Calculated properties

Compound	Space group	Case	Theory	Remark	Result
baddeleyite-type HfO2	-	N_O-Sc_Hf pair, charge -1, spin 1/2, on the O site with 4 Hf at a mean 2.20 Å, about C1 symmetry, nucleus: N with 3 Hf at 2.13 to 2.19 Å and 1 Sc at 2.53 Å, part of the defect and with the most spin	PBEsol on HSE06 geometries	this charge is never the stable one	isotropic hyperfine parameter A_iso of ¹⁴N 13.4 MHz; ¹⁴N dipolar HFCC A_dip (A∥ = A_iso + 2A_dip) 31.2 MHz; ¹⁴N NQCC 5.61 MHz; spin density integrated over the atom's Voronoi cell 0.702 electrons
hydroxylated (0001) surface of α-Al2O3 with a bridging OH density of 15.3 nm⁻²	-	C atom (in a molecule with no bond to the surface; bonded to 3 H and O) of intact adsorbed SiMe3(OMe), θ = 0.73 nm⁻²	r²SCAN ΔSCF on r²SCAN+rVV10 geometries	not checked against measurements	C 1s core-level shift vs. C bonded to 3 H and O in gas-phase SiMe3(OMe) -0.96 eV; initial-state part of the C 1s shift (relative to C bonded to 3 H and O in gaseous SiMe3(OMe)) -0.04 eV; final-state (screening) part of the C 1s shift (relative to C bonded to 3 H and O in gaseous SiMe3(OMe)) -0.92 eV
polar orthorhombic (Pca21) Hf0.5Zr0.5O2 with La on 6.25% of the cation sites and H on 3.12% of the anion sites	-	stress-free, one quasi-random Hf15Zr15La2O62H2 cell, uniform polarization reversal with the polar and spacer layers swapping roles	HSE06 on r²SCAN+rVV10 geometries	not checked against measurements; the band's highest image may be no saddle; may be too low, as this method's own top may lie elsewhere; another path to the same state is lower	ferroelectric switching barrier 47.3 meV per formula unit
Si-O bond breaking by F⁻(aq) in SiO2 modeled as a Si(OH)F2-OSiH3 cluster	-	1 M etchant, 4 more waters treated explicitly, associative channel	LC-ωPBE-D3(BJ)/SMD//B3LYP-D4	this method missed its lab check	Gibbs free energy change from the separated reactants to the fourth intermediate (an adduct) at 25 °C 31.6 kJ/mol; free energy of TS5 (Si-O bond breaking) at 25 °C with respect to the separated reactants 34.8 kJ/mol; Gibbs free energy change from the separated reactants to the product complex at 25 °C -3.1 kJ/mol
cubic Al2 Au1	Fm-3m, cubic	vacancy-mediated migration of iron, substitutional on the Al site, paired with V_Al	RPBE on r²SCAN geometries	not checked against measurements; a lower path may be missing; activation energies built on it missed their lab check	migration barrier in all three dimensions 1.04 eV; energy of the highest solute–vacancy exchange transition state above the lowest-energy solute–vacancy pair 0.91 eV
beta-Ga2O3	C2/m	Sb on Ga's site, on the Ga site with 6 O neighbours at a mean 2.00 Å, net spin 0 μB at charge +2 and 1 μB at charge +1	hybrid DFT (HSE06)	one charge is never the lowest (negative U); the host also self-traps holes; from an extrapolated curve; such barriers missed their lab check, and real ones can be far lower	non-radiative hole-capture barrier by Marcus theory, starting from charge state +1 1.46 eV
H at an interstitial site of a-InGaSnZnO (In:Ga:Sn:Zn = 2:1:1:2)	-	EF at CBM, ½H2 as reference state, 145-atom structure no. 2	DFT (r2SCAN)	a learned potential made the glass; not checked against measurements	E_form (q = +1, most stable site) -1.29 eV; formation energy of the charge -1 defect at its most stable site, with only hydrides counted in the -1 state 1.45 eV
4H-SiC	P6_3mc, hexagonal	Al_Si-C_i pair, polytype 4H, defect charge +3, Si position with 4-fold C coordination at 1.88-1.89 Å	DFT (r2SCAN)	-	net Bader charge of one silicon atom located 3.1 Å from the centre of the defect 2.57 e; q_Bader(Si) averaged over 2 atoms 3.2 Å from the defect center 2.71 e; q_Bader(Si) averaged over 3 atoms 3.3 Å from the defect center 2.73 e; q_Bader(C) averaged over 2 atoms 3.5 Å from the defect center -2.74 e
hydroxylated monoclinic ZrO2(-111) surface (4.5 bridging OH/nm²)	-	surface Zr atom (bonded to 6 O, and to N of the adsorbate; 1.5 Å below the adsorbate-free surface's top heavy atom) beside intact adsorbed NEt3, θ = 0.75 nm⁻²	HSE06 ΔSCF on r²SCAN+rVV10 geometries	its lab check passed, but had no case like this; less sure for a transition metal in a compound	Zr 3d5/2 binding energy shift relative to the substrate peak -0.15 eV
tetragonal O4 Si1 Zr1	I4_1/amd, tetragonal	V_Zr, total magnetic moment 1 μB for q = -3 and 0 μB for q = -4	HISS	one charge is never the lowest (negative U); the carrier changes its orbital on the way; from an extrapolated curve; such barriers missed their lab check, and real ones can be far lower	classical activation energy for hole capture at charge -4, from the CC diagram 0.13 eV
the reaction CHCHCHCHCO* → CCHCHCHCO* + H* on Pt(111)	-	-	r²SCAN+rVV10//rev-vdW-DF2	the same calculation in rev-vdW-DF2 missed its lab check	Ea from the adsorbed reactant 0.48 eV
amorphous mixed oxide of indium, gallium and zinc in the atomic proportions 2:3:1	-	O atom (bonded to 2 In and 1 Ga; 3.67 Å from the defect) at an O vacancy (charge 0; the missing O was bonded to 2 Ga and 1 Zn; nearest metals Ga at 1.6 Å, Ga at 1.7 Å, Zn at 2.7 Å, Ga at 3.4 Å and Zn at 3.5 Å)	LAK on r²SCAN geometries	such values missed their lab check; a learned potential made the glass	C_Q(¹⁷O) 4.72 MHz
HfSiO4 with an amorphous structure	-	reaction Hf-O + CH3OH → Hf-OCH3 + H-O of one molecule with one Hf-O bond, single typical site: bond length 2.02 Å, Hf under attack with 6 O neighbors, departing O with 3 Hf neighbors and angles to the bond of 113° and 147°	rev-vdW-DF2 on r²SCAN+rVV10 geometries	the same calculation in r2SCAN+rVV10 missed its lab check on reaction energies; a learned potential made the glass; other bonds change too; the search is unsure in glasses with a metal; the attacked bond doesn't fully break	product-state energy with the free molecule plus empty glass as the zero of energy (negative = more stable) 0.71 eV
amorphous In-Ga-Zn oxide (In:Ga:Zn = 1:3:6)	-	Zn atom (bonded to 4 O at 1.86 to 2.25 Å), defect-free, quenched sample 8	HSE06 on r²SCAN geometries	such values missed their lab check; a learned potential made the glass; the sign means little, as η is near 1	⁶⁷Zn C_Q -35.4 MHz
α-cristobalite SiO2(101) with 4.9 single silanols per nm²	-	reaction O-H* + GeH4 → O-GeH3* + H2 (first ligand exchange), 1.63 nm² cell	HSE06-D3(BJ)//r²SCAN+rVV10 with a CCSD(T) cluster correction	r2SCAN+rVV10 missed its lab check on barriers	barrier height ΔE‡ referenced to the adsorbed reactant state 2.28 eV; relative energy of the TS (separated reactants = 0) 2.02 eV; reverse activation energy relative to the adsorbed products 2.37 eV; overall activation energy (maximum energy increase from any state to any later state, including desorption) 2.28 eV
HCN* → CN* + H* on Ir(111) precovered with 6.8 × 10¹⁴ CN cm⁻²	-	1.03 nm² surface supercell	RPBE//rev-vdW-DF2	not checked against measurements; the layer rearranges into a higher form than its reference, and a lower one may exist; the search may have missed a lower arrangement of the layer	reaction energy at infinite separation of the adsorbed species 1.29 eV
H interstitial in low-density amorphous InGaZnO4 (5.24 g/cm³)	-	number of atoms: 168, sample index: 8	DD-PBE0 + transition-state theory with r²SCAN prefactors	a learned potential made the glass; the activation energy is too high, to judge by measurements	Arrhenius activation energy of the defect diffusivity (q = +1, 100–400 °C) 1.34 eV
Al1 N1	-	Hf_Al-Zr_Al pair, charge 0, spin 1, about Cs symmetry, nucleus: Al with 4 N at 1.85 to 1.89 Å, 3.23 Å from the atom with the most spin, mean of 2 alike	DD-PBE0 on HSE06 geometries	the ground state is unsure	quadrupole coupling constant CQ(²⁷Al) 2.50 MHz; spin density integrated over the atom's Voronoi cell 0.009 electrons
monoclinic ordered Sc0.125Al0.875N	Cm, monoclinic	vanadium dopant on a scandium site, ordered alloy	DD-RSH-CAM	less sure for a partly filled d or f shell; this method missed its lab check	(+1/+2) thermodynamic transition level above the valence band edge 1.65 eV; (+1/+2) thermodynamic transition level below the conduction band edge 4.36 eV; (0/+1) thermodynamic transition level above the valence band edge 2.62 eV; donor ionization energy (0/+1) 3.38 eV; acceptor ionization energy (−1/0) 5.44 eV; (−1/0) thermodynamic transition level below the conduction band edge 0.56 eV
gaseous CrBr2	-	name: chromium dibromide	G0W0@ωB97X-D3(BJ)//ωB97X-D3(BJ)	not checked against measurements	ionization energy of occupied level 13, counted from the highest, degenerate levels grouped 13.3 eV; ionization energy of occupied level 14, counted from the highest, degenerate levels grouped 23.6 eV
zinc-blende SiGe	F-43m	Cr on Si's site, an ordered alloy, charge 0, spin 1, about Td symmetry, nucleus: Ge with 4 Si at 2.40 Å, 6.05 Å from the atom with the most spin, mean of 12 alike	hybrid DFT (HSE06)	may be spin-contaminated; the isotropic part lacks core polarization	isotropic ⁷³Ge hyperfine constant 1.92 MHz; ⁷³Ge anisotropic hf coupling A_aniso (A∥ = A_iso + 2A_aniso) 0.59 MHz
H-terminated Ge(001)-(2×1)	-	reaction GeH3(g) + H* → GeH4(g) (abstraction by a radical) at a surface Ge atom, surface cell area 2.56 nm²	rev-vdW-DF2//r²SCAN+rVV10	r2SCAN+rVV10 missed its lab check on barriers; no saddle was found; the barrier from the intact adsorbed state is unknown	overall activation energy, largest rise from any state to a later one, with desorption included 0.21 eV
Rh	Fm-3m	solute Cu on the (111) surface, unreconstructed, with the B step (close-packed, with a triangular microfacet), on the vicinal (332) surface with terraces 12.3 Å wide, one Cu per 8.0 Å of step, with Cu as an adatom on the terrace, in an hcp hollow	DFT (PBEsol)	not checked against measurements; on a coarse k-mesh	E − E(adatom at its most stable terrace site) 0.02 eV
amorphous mixed oxide of indium, gallium and zinc in the atomic proportions 1:4:1	-	O atom (bonded to 2 Ga and 1 Zn; 3.29 Å from the defect) at interstitial H (charge -1; as H on metal; nearest metals Zn at 1.6 Å, Ga at 1.8 Å, Ga at 2.4 Å, Ga at 2.8 Å and Ga at 2.9 Å)	DFT (r2SCAN)	not checked against measurements; a learned potential made the glass; usually not the lowest form at this charge; includes a lasting rearrangement of the glass; without the cell's charged background, about 0.2 eV higher per unit of positive charge; with the core hole its sign may differ	initial-state ΔBE(O 1s) vs. the O mean in the defect-free film -0.09 eV; O 1s binding energy shift without final-state effects, relative to the same atom in the absence of the defect -0.16 eV
clean β-Si3N4(0001) surface	-	surface N atom (bonded to 2 Si, and to Si of the adsorbate; 0.2 Å below the adsorbate-free surface's top heavy atom) beside reacted SiH2(NHtBu)2 (split into C8H19N2Si (on N and Si), H (on Si) and 2 × H (on N)), θ = 0.67 nm⁻²	r²SCAN on r²SCAN+rVV10 geometries	the surface is metastable, as it has a lower form; other products may be lower	ground-state QTAIM charge of N -2.25 e; atoms-in-molecules (AIM) charge on N with the core vacancy present and its charge counted -1.70 e
aqueous cleavage of the Si-C bond of Si(OH)2-CH2 in the ring Si(OH)2CH2(SiH2CH2) (a cluster model of SiC or SiCO) by acid hydrolysis with H3O⁺	-	3 additional explicit water molecules, 1 M etchant, direct pathway without adduct formation	PBE0-D3(BJ)/SMD//B3LYP-D4	this method missed its lab check; the change with temperature is unreliable; probably too high, as the hydronium must stay beside the bond	log10 of the Eyring rate constant per bond (s⁻¹) at 80 °C and 1 M etchant -4.6; log10 of the Eyring rate constant per bond (s⁻¹) at 160 °C and 1 M etchant -3.2
adsorbate-free anatase TiO2(101)	-	band of the antisymmetric Mo-O stretch of O bonded to Mo and Ti (one mode per cell) at the reacting site after the step MoO2Cl* → MoO2* + Cl* (earlier: MoO2Cl2 dissociates at its bond to Cl), 1.2 nm² supercell	DFT (PBEsol)	such values missed their lab check in r2SCAN+rVV10; the product may have lower forms	harmonic wavenumber 756 cm^-1
bare CoSi2(111), ending in a Si-Co-Si trilayer	-	I atom (in I2Si; bonded to Si, and to Co of the surface) of reacted SiI4 (split into I2Si (on Co and Si) and 2 × I (on Co and Si)), coverage 0.91 per nm²	r²SCAN on r²SCAN+rVV10 geometries	other products may be lower	ground-state QTAIM charge of I -0.24 e; atoms-in-molecules (AIM) charge on I with the core vacancy present and its charge counted 0.04 e; Bader electrons gained by the adsorbate upon core-hole creation (overestimates the charge transfer) 0.83
adsorbed H2 on Al-terminated Al3Ti(110) carrying 8.6 pre-adsorbed I per nm²	-	1.4 nm² surface supercell	rev-vdW-DF2	the surface itself rearranges; the layer rearranges into a lower form than its reference; the layer has a lower arrangement that the search missed; the search may have missed a lower arrangement of the layer; may include a further rebuilding of the surface	d_H–H of the adsorbed species 0.75 Å
amorphous mixed oxide of indium, gallium and zinc in the atomic proportions 4:1:1	-	In atom (with a share of the trapped electrons; neighbours O at 2.10, 2.17, 2.24 and 2.29 Å; nearest metal In at 2.92 Å; 1.67 Å from the defect) at an O vacancy with one H 4.1 Å away (charge -1; as H on metal; the missing O was bonded to 3 In and 1 Ga; the metals nearest to the vacant site are In at 1.6 Å, In at 1.7 Å, In at 2.5 Å, In at 3.3 Å and In at 3.4 Å)	LAK ΔSCF on r²SCAN geometries	not checked against measurements; a learned potential made the glass; it may ionize in a larger cell; metals trap two of the electrons, and in HSE06 such forms are almost never as stable as charge +1; without the cell's charged background, about 0.2 eV higher per unit of positive charge	In 3d XPS binding energy shift vs. the mean over In atoms in the defect-free film -0.61 eV
polar o-HfO2 co-doped on the cation sublattice with Ca (3.12%) and Ta (6.25%)	-	zero stress, single Hf29Ta2CaO64 SQS, homogeneous polarization switching via Pbcm, O ions crossing the cation planes	r²SCAN+rVV10	not checked against measurements	ferroelectric switching barrier 163.6 meV per formula unit; total energy change on polarization reversal with the dopant configuration frozen -0.1 meV per formula unit; spontaneous polarization Ps (half the switched charge along c) 67.9 μC/cm²
metal-insulator-metal stack of monoclinic (010) HfO2 with (001) TiN electrodes	-	O atom (bonded to 4 Hf at 2.09 to 2.48 Å; 2.5 Å from the defect's centre; 4.2 Å into the monoclinic HfO2(010) from the electrode's outer plane) at an O vacancy (4.4 Å into the monoclinic HfO2(010) from the electrode's outer plane) in a stack	r²SCAN ΔSCF	atoms' shifts narrowly missed their lab check; one small model of the interface; the stack has a lower, rebuilt form; the oxide's binding energies are probably too high	O 1s CEBE (zero at EF, scale calibrated to one measured line) 531.63 eV